Relaxed structures from a DFT study of N on O's site next to Y on Zr's site in HfZrO4 (Pc)

They can include metastable forms and reference structures, such as a clean host or a free molecule. Learned potentials proposed many of the starting structures, and made any amorphous part.

A periodic cell (Hf24NO95YZr23, charge +2), relaxed in HSE06:
144
Lattice="-5.2703 -10.0914 5.0721 -5.2277 5.0457 -10.1443 5.2845 -5.0457 -10.1443" pbc="T T T"
Zr -0.1 -1.17 -17.724
O -1.37 -4.853 -16.499
O -1.376 0.185 -16.447
O -0.678 -2.157 -15.921
Hf -2.412 -6.214 -15.203
Hf 0.213 -3.847 -15.219
Hf -2.429 -1.177 -15.201
O -1.245 -4.77 -14.015
O -3.827 -5.237 -13.948
O -3.801 -0.166 -13.949
O -1.17 0.173 -13.929
O -1.907 -7.249 -13.417
O 0.718 -2.883 -13.386
O -4.507 -2.84 -13.449
O -1.913 -2.136 -13.381
O -4.482 -7.935 -13.342
Zr -2.678 -8.959 -12.766
Y -0.024 -6.184 -12.752
Zr -5.377 -6.232 -12.694
Zr 2.531 -3.86 -12.655
Zr -2.76 -3.838 -12.735
Zr -2.768 1.18 -12.659
Zr -0.134 -1.224 -12.642
O -3.981 -10.115 -11.384
O -1.306 -9.893 -11.421
O -4.037 -5.184 -11.417
O 3.901 -4.852 -11.384
O -1.33 -4.815 -11.414
O -4.016 -0.202 -11.405
O -1.392 0.187 -11.396
O 1.317 -5.168 -11.338
O 1.938 -2.808 -10.866
O -5.951 -2.179 -10.906
O -3.355 2.189 -10.882
O -5.801 -7.241 -10.842
O -3.298 -2.902 -10.825
O -0.687 -2.168 -10.835
O -2.727 -7.829 -10.71
Hf -2.396 -11.269 -10.143
Hf 0.268 -9.085 -10.074
Hf -5.126 -8.967 -10.054
Hf 2.818 -6.212 -10.141
Hf -2.529 -5.809 -10.145
Hf -5.107 -3.811 -10.115
Hf 0.25 -3.828 -10.127
Hf -2.443 -1.172 -10.134
Hf -5.075 1.168 -10.145
N -1.46 -7.615 -10.044
O -3.821 -10.306 -8.862
O -6.426 -4.877 -8.865
O 4.078 -4.865 -8.856
O -1.174 -4.847 -8.861
O -3.819 -0.161 -8.883
O -6.454 0.184 -8.887
O -1.189 0.19 -8.877
O -1.182 -9.974 -8.822
O 1.456 -5.216 -8.841
O -3.842 -5.142 -8.803
O -1.846 -7.36 -8.682
O -4.47 -7.899 -8.36
O 0.717 -7.899 -8.366
O -7.15 -2.194 -8.358
O -1.908 -12.288 -8.345
O -7.128 -7.255 -8.348
O 3.346 -7.214 -8.327
O 0.744 -2.855 -8.318
O -4.541 -2.82 -8.331
O -1.905 -2.149 -8.321
O -4.551 2.194 -8.345
Zr -0.137 -11.33 -7.55
Zr -2.806 -9.018 -7.562
Zr 2.497 -8.894 -7.586
Zr -5.397 -6.236 -7.581
Zr -0.06 -6.188 -7.583
Zr -8.019 -3.864 -7.596
Zr 2.509 -3.853 -7.582
Zr -5.404 -1.151 -7.593
Zr -0.132 -1.158 -7.605
Zr -2.777 1.193 -7.611
Zr -2.77 -3.778 -7.528
O -4.028 -10.271 -6.328
O 1.223 -10.259 -6.328
O -1.413 -9.938 -6.304
O -9.283 -5.24 -6.323
O -4.021 -5.225 -6.317
O 1.233 -5.221 -6.316
O -6.661 -4.881 -6.338
O -1.389 -4.882 -6.347
O -4.018 -0.159 -6.337
O -1.383 0.213 -6.33
O -3.352 -7.892 -5.859
O -0.759 -7.286 -5.933
O -0.703 -12.291 -5.755
O 1.901 -7.882 -5.803
O -5.974 -7.249 -5.8
O -8.601 -2.856 -5.79
O 1.964 -2.863 -5.771
O -3.336 -2.832 -5.782
O -5.964 -2.176 -5.785
O -0.705 -2.189 -5.811
O -3.36 2.26 -5.835
Hf -5.087 -8.921 -5.061
Hf 0.165 -8.918 -5.079
Hf -7.708 -6.242 -5.085
Hf -2.451 -6.227 -5.083
Hf -5.076 -3.873 -5.074
Hf 0.188 -3.842 -5.058
Hf -2.416 -1.142 -5.071
Hf 0.198 -13.978 -5.048
Hf -2.44 -11.265 -5.029
O -3.761 -0.102 -3.851
O -3.824 -10.271 -3.803
O -1.198 -9.899 -3.795
O -9.08 -5.256 -3.806
O -3.825 -5.298 -3.808
O -6.465 -4.89 -3.828
O -1.207 -4.859 -3.829
O -1.159 0.169 -3.797
O -4.539 -7.937 -3.268
O -7.166 -7.224 -3.27
O -1.895 -7.244 -3.311
O -4.532 -3 -3.309
O 0.702 -2.865 -3.264
O -1.939 -2.167 -3.266
O -1.901 -12.263 -3.234
Zr -0.161 -6.2 -2.558
Zr -2.811 -3.87 -2.563
Zr -2.769 -8.914 -2.525
Zr -5.387 -6.252 -2.549
Zr -0.159 -1.186 -2.518
O -4.026 -10.289 -1.256
O -3.978 -5.287 -1.26
O -1.411 -4.849 -1.268
O -1.403 -9.926 -1.25
O -3.59 -2.763 -0.783
O -3.33 -7.922 -0.721
O -5.959 -7.224 -0.712
O -0.8 -2.22 -0.734
Hf -2.434 -11.263 0.019
Hf -5.065 -8.923 0.003
Hf -2.433 -6.236 -0.01
O -3.808 -10.282 1.268
O -3.836 -5.247 1.279
O -4.561 -7.929 1.815

A periodic cell (Hf24NO95YZr23, charge +1, net moment 1 μB), relaxed in HSE06:
144
Lattice="-5.2703 -10.0914 5.0721 -5.2277 5.0457 -10.1443 5.2845 -5.0457 -10.1443" pbc="T T T"
Zr -0.108 -1.179 -17.724
O -1.362 -4.843 -16.496
O -1.404 0.163 -16.447
O -0.672 -2.151 -15.908
Hf -2.407 -6.217 -15.219
Hf 0.206 -3.856 -15.207
Hf -2.453 -1.201 -15.196
O -1.236 -4.792 -13.994
O -3.814 -5.251 -13.933
O -3.811 -0.181 -13.939
O -1.198 0.155 -13.915
O -1.889 -7.3 -13.521
O -4.473 -7.94 -13.369
O -4.505 -2.872 -13.409
O 0.728 -2.869 -13.392
O -1.909 -2.162 -13.373
Zr -2.668 -8.994 -12.826
Zr -5.366 -6.244 -12.69
Y -0.062 -6.213 -12.703
Zr -2.745 -3.869 -12.687
Zr 2.527 -3.85 -12.656
Zr -2.78 1.176 -12.662
Zr -0.12 -1.212 -12.634
O -1.342 -9.985 -11.464
O -3.999 -10.065 -11.402
O -3.99 -5.252 -11.357
O -1.348 -4.801 -11.352
O 3.898 -4.845 -11.383
O -4.021 -0.199 -11.401
O -1.397 0.189 -11.396
O 1.321 -5.166 -11.34
O -2.489 -7.788 -10.924
O -5.828 -7.268 -10.877
O 1.936 -2.794 -10.878
O -5.945 -2.188 -10.886
O -3.358 2.185 -10.889
O -3.307 -2.88 -10.835
O -0.679 -2.155 -10.827
N -1.184 -7.494 -10.72
Hf -2.42 -11.255 -10.144
Hf 0.27 -9.069 -10.132
Hf -5.19 -8.999 -10.062
Hf 2.817 -6.204 -10.134
Hf -5.07 -3.836 -10.122
Hf 0.249 -3.828 -10.126
Hf -2.442 -1.169 -10.133
Hf -5.081 1.169 -10.146
Hf -2.453 -5.903 -10.001
O -3.83 -10.263 -8.883
O -1.196 -9.898 -8.881
O -6.422 -4.88 -8.877
O 4.08 -4.868 -8.854
O -3.817 -0.153 -8.883
O -6.458 0.186 -8.886
O -1.186 0.186 -8.876
O 1.445 -5.222 -8.842
O -3.841 -5.113 -8.782
O -1.156 -4.786 -8.83
O -4.461 -7.846 -8.477
O 0.709 -7.92 -8.377
O -7.121 -7.265 -8.362
O -7.156 -2.187 -8.352
O -1.911 -12.254 -8.347
O 3.346 -7.218 -8.322
O -4.536 -2.81 -8.338
O 0.746 -2.846 -8.317
O -1.913 -2.136 -8.312
O -4.556 2.189 -8.343
O -1.937 -7.124 -8.244
Zr -0.146 -11.291 -7.585
Zr -2.764 -8.878 -7.607
Zr 2.487 -8.906 -7.601
Zr -5.388 -6.22 -7.592
Zr -0.131 -6.24 -7.575
Zr -8.026 -3.859 -7.601
Zr 2.49 -3.858 -7.587
Zr -5.399 -1.151 -7.6
Zr -0.133 -1.161 -7.604
Zr -2.777 1.192 -7.611
Zr -2.764 -3.773 -7.513
O -6.666 -4.884 -6.354
O 1.231 -10.272 -6.334
O -4.024 -10.243 -6.345
O -1.394 -9.896 -6.336
O -9.287 -5.238 -6.332
O -4.03 -5.213 -6.306
O 1.223 -5.225 -6.309
O -1.394 -4.85 -6.31
O -4.018 -0.156 -6.332
O -1.386 0.213 -6.326
O -0.701 -12.275 -5.786
O -3.357 -7.89 -5.819
O 1.917 -7.907 -5.806
O -5.969 -7.26 -5.83
O -0.691 -7.237 -5.774
O -8.603 -2.865 -5.801
O 1.957 -2.862 -5.773
O -3.34 -2.821 -5.771
O -5.962 -2.182 -5.821
O -0.704 -2.183 -5.804
O -3.371 2.272 -5.847
Hf 0.188 -13.965 -5.062
Hf -2.433 -11.239 -5.064
Hf -5.08 -8.931 -5.068
Hf 0.183 -8.928 -5.06
Hf -7.702 -6.253 -5.11
Hf -2.444 -6.227 -5.079
Hf -5.077 -3.863 -5.069
Hf 0.182 -3.86 -5.066
Hf -2.42 -1.136 -5.062
O -6.452 -4.921 -3.855
O -3.819 -10.28 -3.812
O -1.196 -9.906 -3.803
O -9.084 -5.28 -3.828
O -3.822 -5.305 -3.802
O -1.206 -4.856 -3.805
O -3.766 -0.103 -3.838
O -1.163 0.178 -3.792
O -1.893 -12.273 -3.262
O -4.545 -7.962 -3.254
O -7.165 -7.243 -3.298
O -1.914 -7.236 -3.269
O -4.521 -3.002 -3.304
O 0.703 -2.865 -3.263
O -1.934 -2.165 -3.265
Zr -5.39 -6.275 -2.551
Zr -2.795 -3.878 -2.568
Zr -2.766 -8.924 -2.527
Zr -0.161 -6.224 -2.548
Zr -0.158 -1.188 -2.52
O -4.02 -10.292 -1.259
O -1.385 -9.933 -1.258
O -3.984 -5.29 -1.265
O -1.411 -4.856 -1.257
O -3.525 -2.783 -0.772
O -3.327 -7.931 -0.715
O -5.962 -7.244 -0.705
O -0.784 -2.209 -0.73
Hf -2.432 -11.267 0.011
Hf -5.065 -8.924 0.004
Hf -2.43 -6.248 -0.008
O -3.807 -10.285 1.265
O -3.841 -5.26 1.27
O -4.569 -7.922 1.816

A periodic cell (Hf24NO95YZr23), relaxed in HSE06:
144
Lattice="-5.2703 -10.0914 5.0721 -5.2277 5.0457 -10.1443 5.2845 -5.0457 -10.1443" pbc="T T T"
Zr -0.101 -1.174 -17.724
O -1.359 -4.842 -16.508
O -1.399 0.168 -16.448
O -0.672 -2.159 -15.911
Hf -2.411 -6.207 -15.245
Hf 0.203 -3.872 -15.202
Hf -2.445 -1.199 -15.199
O -1.245 -4.797 -13.994
O -3.818 -5.247 -13.947
O -3.805 -0.179 -13.938
O -1.189 0.165 -13.925
O -1.906 -7.304 -13.592
O -4.483 -7.934 -13.367
O -4.509 -2.871 -13.408
O 0.727 -2.863 -13.396
O -1.907 -2.154 -13.373
Zr -2.644 -8.948 -12.768
Y -0.122 -6.264 -12.653
Zr -5.358 -6.241 -12.691
Zr -2.744 -3.868 -12.692
Zr 2.515 -3.862 -12.659
Zr -2.777 1.183 -12.663
Zr -0.118 -1.204 -12.64
O -1.374 -10.043 -11.451
O -4.019 -10.11 -11.397
O -3.976 -5.25 -11.377
O 3.897 -4.843 -11.385
O -4.026 -0.185 -11.402
O -1.399 0.195 -11.398
O 1.312 -5.161 -11.342
O -1.356 -4.759 -11.345
O -2.617 -7.85 -10.907
N -1.148 -7.502 -10.866
O -5.821 -7.26 -10.864
O -3.319 -2.857 -10.855
O 1.936 -2.795 -10.874
O -5.953 -2.188 -10.881
O -3.354 2.196 -10.887
O -0.673 -2.142 -10.825
Hf -2.433 -11.273 -10.136
Hf -5.161 -8.994 -10.068
Hf 0.194 -8.99 -10.14
Hf 2.814 -6.198 -10.138
Hf -5.057 -3.846 -10.136
Hf 0.24 -3.829 -10.129
Hf -2.439 -1.169 -10.137
Hf -5.081 1.176 -10.148
Hf -2.414 -5.988 -10.045
O -3.832 -10.272 -8.877
O -1.207 -9.903 -8.873
O -6.42 -4.874 -8.879
O 4.085 -4.866 -8.855
O -3.815 -0.157 -8.886
O -6.458 0.187 -8.893
O -1.186 0.18 -8.874
O 1.452 -5.219 -8.843
O -3.832 -5.149 -8.817
O -1.146 -4.82 -8.84
O -4.487 -7.872 -8.431
O 0.702 -7.918 -8.357
O -7.13 -7.254 -8.358
O -4.532 -2.826 -8.353
O -7.163 -2.182 -8.361
O -1.909 -12.263 -8.337
O 3.342 -7.218 -8.33
O 0.742 -2.853 -8.31
O -1.907 -2.157 -8.328
O -4.553 2.192 -8.349
O -1.948 -7.125 -8.204
Zr -0.142 -11.287 -7.596
Zr -2.764 -8.877 -7.608
Zr 2.48 -8.907 -7.615
Zr -5.388 -6.219 -7.599
Zr -0.133 -6.238 -7.573
Zr -8.025 -3.854 -7.603
Zr 2.493 -3.858 -7.587
Zr -5.4 -1.161 -7.615
Zr -0.137 -1.168 -7.602
Zr -2.777 1.188 -7.608
Zr -2.765 -3.807 -7.548
O 1.227 -10.264 -6.341
O -4.024 -10.244 -6.34
O -1.392 -9.893 -6.334
O -9.287 -5.235 -6.326
O -4.027 -5.218 -6.319
O 1.226 -5.224 -6.308
O -6.668 -4.882 -6.35
O -1.392 -4.844 -6.312
O -4.027 -0.168 -6.338
O -1.396 0.194 -6.327
O -5.967 -2.192 -5.856
O -0.698 -12.27 -5.779
O -3.348 -7.899 -5.794
O 1.92 -7.907 -5.803
O -5.965 -7.254 -5.824
O -0.684 -7.226 -5.757
O 1.961 -2.862 -5.77
O -8.616 -2.85 -5.83
O -3.335 -2.829 -5.805
O -0.696 -2.183 -5.797
O -3.373 2.251 -5.846
Hf 0.199 -13.959 -5.053
Hf -2.431 -11.24 -5.065
Hf -5.079 -8.925 -5.065
Hf 0.182 -8.925 -5.063
Hf -7.7 -6.24 -5.09
Hf -2.441 -6.226 -5.079
Hf -5.075 -3.861 -5.081
Hf 0.182 -3.862 -5.063
Hf -2.435 -1.152 -5.059
O -3.82 -10.285 -3.808
O -1.197 -9.904 -3.801
O -9.065 -5.255 -3.812
O -3.818 -5.307 -3.805
O -6.432 -4.913 -3.836
O -1.203 -4.858 -3.803
O -3.765 -0.102 -3.842
O -1.162 0.173 -3.792
O -4.494 -2.977 -3.351
O -1.897 -12.269 -3.256
O -7.165 -7.253 -3.3
O -1.917 -7.234 -3.264
O 0.705 -2.864 -3.262
O -1.925 -2.171 -3.265
O -4.55 -7.966 -3.25
Zr -2.81 -3.876 -2.565
Zr -2.77 -8.923 -2.529
Zr -5.392 -6.272 -2.537
Zr -0.164 -6.228 -2.54
Zr -0.157 -1.186 -2.519
O -4.019 -10.293 -1.259
O -1.384 -9.931 -1.259
O -4.019 -5.254 -1.266
O -1.423 -4.855 -1.258
O -3.528 -2.763 -0.777
O -3.338 -7.92 -0.726
O -5.973 -7.273 -0.706
O -0.782 -2.207 -0.732
Hf -2.428 -11.266 0.011
Hf -5.07 -8.933 0.004
Hf -2.456 -6.23 -0.009
O -3.804 -10.286 1.267
O -3.849 -5.252 1.27
O -4.57 -7.923 1.804

A periodic cell (Hf24NO95YZr23, charge +2), relaxed in DD-r2SCAN (20.5% exact exchange):
144
Lattice="-5.2573 -10.0683 5.0593 -5.2122 5.0342 -10.1186 5.2723 -5.0342 -10.1186" pbc="T T T"
Zr -0.095 -1.169 -17.679
O -1.354 -4.84 -16.454
O -1.359 0.188 -16.407
O -0.67 -2.152 -15.868
Hf -2.402 -6.2 -15.163
Hf 0.216 -3.845 -15.179
Hf -2.417 -1.173 -15.164
O -1.243 -4.757 -13.979
O -3.82 -5.233 -13.917
O -3.793 -0.174 -13.917
O -1.165 0.18 -13.899
O -1.912 -7.221 -13.368
O -4.499 -2.845 -13.406
O -4.478 -7.93 -13.298
O 0.713 -2.887 -13.343
O -1.913 -2.121 -13.338
Zr -2.671 -8.941 -12.733
Zr -5.36 -6.217 -12.663
Y -0.02 -6.179 -12.714
Zr -2.748 -3.832 -12.703
Zr 2.527 -3.855 -12.624
Zr -0.128 -1.219 -12.612
Zr -2.755 1.174 -12.629
O -3.96 -10.104 -11.354
O -1.295 -9.868 -11.392
O -4.02 -5.173 -11.392
O -1.32 -4.804 -11.382
O 3.901 -4.84 -11.355
O -3.994 -0.207 -11.376
O -1.376 0.189 -11.369
O 1.322 -5.158 -11.31
O -5.928 -2.171 -10.865
O -5.78 -7.219 -10.801
O -3.282 -2.902 -10.783
O 1.938 -2.808 -10.825
O -0.679 -2.161 -10.797
O -3.34 2.178 -10.843
O -2.735 -7.822 -10.672
Hf -2.39 -11.245 -10.118
Hf 0.267 -9.07 -10.051
Hf 2.812 -6.197 -10.116
Hf -2.523 -5.798 -10.123
Hf -5.093 -3.808 -10.09
Hf 0.249 -3.822 -10.102
Hf -2.434 -1.169 -10.11
Hf -5.06 1.162 -10.12
Hf -5.103 -8.947 -10.033
N -1.459 -7.6 -10.019
O -3.815 -0.172 -8.864
O -6.443 0.19 -8.866
O -1.191 0.195 -8.859
O -3.811 -10.288 -8.842
O -1.181 -9.948 -8.803
O 1.446 -5.213 -8.823
O -3.837 -5.141 -8.787
O -6.416 -4.859 -8.845
O -1.179 -4.831 -8.841
O 4.061 -4.85 -8.837
O -1.838 -7.336 -8.653
O -1.908 -12.251 -8.314
O -4.459 -7.891 -8.33
O 0.711 -7.894 -8.338
O -7.114 -7.229 -8.317
O 3.331 -7.189 -8.297
O 0.734 -2.862 -8.286
O -4.536 -2.83 -8.297
O -7.137 -2.18 -8.325
O -1.907 -2.134 -8.29
O -4.545 2.175 -8.315
Zr 2.494 -8.878 -7.567
Zr -5.38 -6.222 -7.563
Zr -0.059 -6.176 -7.566
Zr -7.995 -3.86 -7.576
Zr 2.505 -3.849 -7.565
Zr -0.129 -1.156 -7.587
Zr -5.386 -1.15 -7.575
Zr -2.767 1.186 -7.594
Zr -0.133 -11.305 -7.532
Zr -2.79 -8.998 -7.543
Zr -2.76 -3.774 -7.511
O -4.007 -10.254 -6.311
O 1.231 -10.241 -6.312
O -1.398 -9.915 -6.288
O -9.249 -5.234 -6.307
O -3.999 -5.219 -6.304
O 1.239 -5.215 -6.301
O -6.634 -4.869 -6.322
O -1.375 -4.87 -6.331
O -3.997 -0.166 -6.322
O -1.37 0.214 -6.314
O -0.755 -7.271 -5.909
O -3.338 -7.879 -5.832
O 1.901 -7.868 -5.777
O -5.953 -7.23 -5.773
O -8.573 -2.856 -5.761
O -3.321 -2.834 -5.755
O -5.943 -2.169 -5.756
O -0.698 -2.182 -5.784
O -3.346 2.247 -5.809
O -0.696 -12.261 -5.726
O 1.964 -2.863 -5.744
Hf 0.168 -8.902 -5.066
Hf -7.686 -6.227 -5.072
Hf -2.442 -6.213 -5.07
Hf -5.061 -3.87 -5.063
Hf -2.41 -1.139 -5.06
Hf 0.198 -13.95 -5.036
Hf -2.433 -11.239 -5.017
Hf -5.072 -8.905 -5.049
Hf 0.189 -3.838 -5.047
O -3.82 -10.256 -3.797
O -1.2 -9.871 -3.788
O -9.063 -5.253 -3.799
O -3.82 -5.295 -3.804
O -6.454 -4.875 -3.823
O -1.209 -4.843 -3.822
O -3.755 -0.11 -3.845
O -1.162 0.173 -3.791
O -7.155 -7.199 -3.251
O -1.896 -7.22 -3.293
O -4.531 -3.009 -3.293
O -1.906 -12.225 -3.215
O -4.534 -7.931 -3.249
O 0.693 -2.872 -3.247
O -1.943 -2.153 -3.248
Zr -0.157 -6.187 -2.551
Zr -2.8 -3.865 -2.558
Zr -2.76 -8.896 -2.519
Zr -5.372 -6.238 -2.544
Zr -0.156 -1.184 -2.514
O -4.007 -10.271 -1.253
O -3.96 -5.277 -1.257
O -1.4 -4.837 -1.264
O -1.392 -9.901 -1.246
O -3.584 -2.756 -0.775
O -3.317 -7.909 -0.706
O -5.938 -7.205 -0.697
O -0.796 -2.215 -0.722
Hf -2.427 -11.238 0.018
Hf -5.052 -8.907 0.003
Hf -2.427 -6.222 -0.009
O -3.805 -10.269 1.262
O -3.832 -5.246 1.272
O -4.556 -7.925 1.821

A periodic cell (Hf24NO95YZr23, charge +1, net moment 1 μB), relaxed in DD-r2SCAN (20.5% exact exchange):
144
Lattice="-5.2573 -10.0683 5.0593 -5.2122 5.0342 -10.1186 5.2723 -5.0342 -10.1186" pbc="T T T"
Zr -0.101 -1.174 -17.678
O -1.346 -4.827 -16.452
O -1.387 0.168 -16.406
O -0.662 -2.142 -15.855
Hf -2.396 -6.2 -15.179
Hf 0.21 -3.849 -15.168
Hf -2.44 -1.193 -15.157
O -1.234 -4.774 -13.959
O -3.806 -5.242 -13.901
O -3.802 -0.185 -13.907
O -1.194 0.165 -13.885
O -1.892 -7.267 -13.469
O -4.497 -2.874 -13.364
O -4.468 -7.93 -13.324
O 0.724 -2.871 -13.348
O -1.908 -2.144 -13.328
Zr -2.659 -8.968 -12.786
Zr -5.348 -6.226 -12.657
Y -0.055 -6.2 -12.669
Zr -2.732 -3.859 -12.654
Zr 2.525 -3.842 -12.624
Zr -0.114 -1.205 -12.604
Zr -2.766 1.174 -12.63
O -3.977 -10.052 -11.369
O -1.327 -9.96 -11.434
O 3.898 -4.831 -11.354
O -3.998 -0.201 -11.372
O -1.38 0.193 -11.367
O -3.971 -5.239 -11.331
O 1.327 -5.153 -11.31
O -1.336 -4.79 -11.322
O -2.498 -7.784 -10.869
O -5.805 -7.244 -10.835
O -3.291 -2.877 -10.792
O 1.938 -2.791 -10.836
O -5.922 -2.177 -10.844
O -0.672 -2.146 -10.787
O -3.342 2.177 -10.848
N -1.186 -7.483 -10.684
Hf -2.412 -11.227 -10.118
Hf 0.271 -9.054 -10.108
Hf 2.812 -6.187 -10.108
Hf -5.056 -3.828 -10.096
Hf 0.249 -3.82 -10.099
Hf -2.432 -1.163 -10.108
Hf -5.064 1.165 -10.12
Hf -5.167 -8.977 -10.039
Hf -2.449 -5.889 -9.979
O -3.822 -10.246 -8.861
O -1.196 -9.868 -8.861
O -6.411 -4.859 -8.855
O -3.812 -0.161 -8.863
O -6.446 0.194 -8.865
O -1.188 0.194 -8.857
O 1.436 -5.216 -8.823
O -3.837 -5.109 -8.765
O -1.16 -4.767 -8.81
O 4.064 -4.849 -8.835
O -4.453 -7.838 -8.442
O -1.91 -12.215 -8.315
O 0.703 -7.911 -8.349
O -7.107 -7.235 -8.329
O 3.333 -7.19 -8.291
O 0.739 -2.85 -8.285
O -4.53 -2.816 -8.303
O -7.142 -2.17 -8.319
O -1.913 -2.119 -8.28
O -4.548 2.174 -8.312
O -1.935 -7.097 -8.217
Zr -0.141 -11.264 -7.565
Zr -2.75 -8.858 -7.588
Zr 2.484 -8.886 -7.581
Zr -5.371 -6.203 -7.572
Zr -0.126 -6.222 -7.555
Zr -8 -3.851 -7.581
Zr 2.488 -3.85 -7.568
Zr -0.128 -1.155 -7.585
Zr -5.381 -1.147 -7.58
Zr -2.765 1.188 -7.592
Zr -2.752 -3.766 -7.495
O 1.239 -10.251 -6.317
O -4.002 -10.223 -6.327
O -1.379 -9.869 -6.319
O -9.252 -5.228 -6.314
O -4.007 -5.204 -6.292
O 1.231 -5.215 -6.292
O -6.637 -4.867 -6.335
O -1.378 -4.835 -6.294
O -3.996 -0.16 -6.316
O -1.371 0.217 -6.31
O -0.693 -12.242 -5.757
O -3.34 -7.875 -5.79
O 1.918 -7.891 -5.779
O -5.947 -7.238 -5.801
O -8.573 -2.861 -5.771
O -5.939 -2.172 -5.79
O -0.695 -2.173 -5.776
O -3.356 2.262 -5.821
O -0.683 -7.217 -5.748
O 1.958 -2.859 -5.745
O -3.323 -2.82 -5.742
Hf -2.425 -11.21 -5.051
Hf -5.063 -8.912 -5.054
Hf -7.68 -6.234 -5.094
Hf -2.434 -6.21 -5.067
Hf -5.06 -3.857 -5.057
Hf 0.185 -3.852 -5.053
Hf -2.412 -1.131 -5.05
Hf 0.19 -13.934 -5.047
Hf 0.185 -8.908 -5.047
O -3.813 -10.263 -3.804
O -1.197 -9.875 -3.795
O -9.065 -5.271 -3.817
O -3.816 -5.3 -3.798
O -6.44 -4.901 -3.847
O -1.206 -4.838 -3.799
O -3.759 -0.107 -3.832
O -1.165 0.186 -3.785
O -7.151 -7.215 -3.279
O -4.52 -3.008 -3.285
O -1.896 -12.232 -3.242
O -4.539 -7.955 -3.234
O -1.915 -7.208 -3.249
O 0.695 -2.869 -3.244
O -1.936 -2.148 -3.246
Zr -2.784 -3.869 -2.562
Zr -2.756 -8.904 -2.52
Zr -5.373 -6.258 -2.546
Zr -0.157 -6.207 -2.542
Zr -0.155 -1.182 -2.514
O -3.999 -10.271 -1.254
O -1.372 -9.904 -1.253
O -3.964 -5.28 -1.262
O -1.399 -4.84 -1.254
O -3.517 -2.775 -0.762
O -3.313 -7.916 -0.698
O -5.941 -7.223 -0.689
O -0.779 -2.201 -0.717
Hf -2.425 -11.238 0.012
Hf -5.051 -8.905 0.005
Hf -2.422 -6.23 -0.007
O -3.803 -10.269 1.261
O -3.837 -5.256 1.264
O -4.563 -7.915 1.823
